Computed values

hexagonal lanthanum(III) oxide, Sc substituting for La, charge -1, spin 1/2, about Cs symmetry, nucleus: La with 7 O at 2.32 to 2.75 Å, 3.98 Å from the atom with the most spin, mean of 2 alike / DD-PBE0 on HSE06 geometries (remark: hardly checked against measurements for such a metal; the cell is far too small for this state; the orbital term is left out, and may be large; the isotropic part lacks core polarization) / isotropic ¹³⁹La hyperfine coupling a 17.8 MHz / axial ¹³⁹La hyperfine coupling b (A∥ = a + 2b) -0.32 MHz